Computed values

According to rev-vdW-DF2, Hf2Sn2Se5S3 in Cm has an E_mix (ref. HfSnS₄ and HfSnSe₄, both P3m1) of -6.022 meV/atom.